Simulation summary

CH₃CH(CH₃)OH* dissociation to CH₃CH(CH₂)OH* + H* on CH₃/Ru(0001) with 5.9 CH₃ species/nm², A = 1.02 nm² | harmonic transition-state theory on RPBE//rev-vdW-DF2 (remark: any barrier to entering the layer is left out; may be too fast, as any rise to the separated fragments isn't counted) | log10 of the reaction probability per collision from the gas (300 °C, if the layer doesn't block it): -17.7